{"compound": "tetragonal ErAgOS", "space_group": "I-4m2", "method": "GGA-PBE", "remark": "doubtful", "density of states within about 0.2 eV of the Fermi level [states/eV per atom]": 0.914, "spin polarisation near the Fermi level [%]": -84.34}
{"compound": "orthorhombic VMo4", "space_group": "Fmmm", "system": "-1.5% axial strain in the [100] direction", "method": "GGA-PBE", "density of states within about 0.2 eV of the Fermi level [states/eV per atom]": 0.567, "energy relative to the unstrained cell [meV/atom]": 4.393, "uniaxial stress, positive in tension [GPa]": -5.881}
{"compound": "TaWS2Se2", "system": "sheet, -0.8% uniaxial strain in its plane, at right angles to a shortest lattice vector", "method": "GGA-PBE", "density of states within about 0.2 eV of the Fermi level [states/eV per atom]": 0.446, "energy relative to the unstrained cell [meV/atom]": 0.799, "uniaxial stress, positive in tension [N/m]": -0.908}
{"compound": "tetragonal TaAg", "space_group": "P4/nmm", "system": "+3% [110]/[001] shear strain", "method": "optB88-vdW", "density of states within about 0.2 eV of the Fermi level [states/eV per atom]": 0.793, "mean Fermi velocity [10⁵ m/s]": 4.204, "energy relative to the unstrained cell [meV/atom]": 4.155, "shear stress [GPa]": 2.399}